Calculated properties

| formula | space group | system | theory | remark | result |
|---|---|---|---|---|---|
| Sr₄N₂HI | R3̄m | - | optB88-vdW | - | formation energy -1.1 eV per atom |
| HfTi₃C₄ | Cmmm | - | DFT (PBEsol) | - | bulk modulus 259 GPa |
| HfAuCu₄ | F4̄3m | at 8 GPa | optB86b-vdW | - | density of states within about 0.2 eV of the Fermi level 0.511 states/eV per atom |
| B19 MoRh | - | +1.5% shear strain between [100] and [001] | r2SCAN+D3(BJ)-ATM | - | density of states within about 0.2 eV of the Fermi level 0.739 states/eV per atom; mean Fermi velocity 5.250 10⁵ m/s; energy relative to the unstrained cell 1.042 meV/atom; shear stress 1.554 GPa |
| Sc2HfInC | P4/mmm | +1.5% uniaxial strain along [110] | DFT (PBEsol) | without LO-TO splitting | highest zone-center phonon frequency 557 cm⁻¹ |
| Li₂NaInCl₆ | R3 | -0.8% biaxial strain in the (10-10) plane | HSE06 hybrid DFT | - | calculated band gap 5.2 eV |
| Ta₂HfC₃ | Immm | on the lattice of Ta2TiC3 | r2SCAN meta-GGA | - | resistivity at 300 K 13 μΩ cm |
| AuCu I | - | +1% uniaxial strain along [100] | rMS-RPBEl | - | calculated band gap 0.0 eV |
| Cs2SrSn2Se2S2 | C2/m | - | r2SCAN meta-GGA | - | mean electron effective mass 0.50 electron masses |
| LaYIn2O6 | Pmn21 | - | r2SCAN meta-GGA | - | mean electron effective mass 0.42 electron masses |
| AuCuIn₄ | P4/mmm | -0.5% biaxial strain in the (110) plane | r2SCAN meta-GGA | without LO-TO splitting | highest zone-center phonon frequency 165 cm⁻¹ |
| TaVCu6Zn4 | I4/mmm | +1.2% shear strain between [110] and [001] | DFT (PBEsol) | - | density of states within about 0.4 eV of the Fermi level 0.488 states/eV per atom; energy relative to the unstrained cell 0.566 meV/atom; shear stress 1.200 GPa |
| Ca4ScGa5O13 | I-4 | - | DFT (PBEsol) | doubtful: the cells may differ in a second way, such as a distortion that only some of them made, so their differences needn't come from the stated change | static dielectric constant 9 |
| Y₄C₂SbP | P6̄m2 | - | DFT (PBEsol) | - | lowest optical phonon at the zone centre (negative if imaginary) 66.25 cm⁻¹ |
| Hg₂Cd₃SSe₄ | Imm2 | - | r2SCAN meta-GGA | doubtful: the gap is so narrow that the bands may be inverted | hole mass (harmonic mean over directions) 0.104 m_e |
| KGeNO | Pmmn | - | r2SCAN meta-GGA | - | volume 12 Å³ per atom |
| Mg₂CdC₃N₆ | C2/m | - | DFT-LDA | - | formation energy -0.7 eV per atom |
| ScInN₂ | I4₁/amd | -0.75% biaxial strain in the (001) plane | r2SCAN meta-GGA | - | strain normal to the (001) plane 0.657 % |
| ZnTe | P6₄22 | +1.2% biaxial strain in the (11-20) plane | SevenNet-0+D3(BJ) (machine-learned potential) | - | energy relative to the unstrained cell 1.582 meV/atom; mean in-plane stress, positive in tension 0.821 GPa |
| TaAu₄ | C2/m | on the lattice of VAu4 | optB88-vdW | - | density of states within about 0.4 eV of the Fermi level 0.698 states/eV per atom |
| Ca2AlO4 | I4/mmm | - | rMS-RPBEl | - | density of states within about 0.2 eV of the Fermi level 0.887 states/eV per atom |
| MgMo₂Si₂ | P4/mbm | - | DFT (PBEsol) | doubtful | resistivity from phonons at 300 K (in the basal plane) 97.58 μΩ cm; resistivity from phonons at 300 K (along c) 24.62 μΩ cm; electron-phonon coupling constant λ 0.177; electrons' mean free path at 300 K 9.719 nm |
| CoNi₅ | Cmmm | - | r2SCAN+rVV10 | - | density of states within about 0.2 eV of the Fermi level 1.024 states/eV per atom; spin polarisation near the Fermi level -72.47 %; largest spin moment on one atom 1.983 μB |
| Cs₂Na₂SeIBr | I4mm | - | DFT-LDA | doubtful: it includes the strain energy of another functional's geometry | formation energy -1.4 eV per atom |
| ZrSiC₂ | P6₃mc | -2.25% biaxial strain in the (0001) plane, other dimensions held | r2SCAN meta-GGA | - | energy relative to the unstrained cell 16.81 meV/atom; mean in-plane stress, positive in tension -9.345 GPa |
| Nb₂GaC MAX phase | - | - | mBEEF | - | volume 14 Å³ per atom |
| Co₄Al₃Si | Im3̄m | - | PBEsol+SOC | - | density of states within about 0.4 eV of the Fermi level 0.523 states/eV per atom; largest spin moment on one atom 0.366 μB; largest orbital moment on one atom, in size 0.012 μB |
| CsK₃RbF₅ | Cm | - | r2SCAN50+SOC | - | calculated band gap 11.3 eV |
| CuHg₂AlS₄ | I4̄ | - | HSE06 hybrid DFT | - | lowest optical phonon at the zone centre (negative if imaginary) 39.96 cm⁻¹ |
| MgCd₃S₂Te₂ | Fmm2 | - | r2SCAN meta-GGA | - | hole mass (harmonic mean over directions) 0.349 m_e; highest zone-centre vibration of the computed cell 316.3 cm⁻¹ |
| AgYTe₂ | R3m | - | HSE03 | - | volume 38 Å³ per atom |
| MoCoP | P6̄2m | - | DFT (PBEsol) | without LO-TO splitting | highest zone-center phonon frequency 433 cm⁻¹ |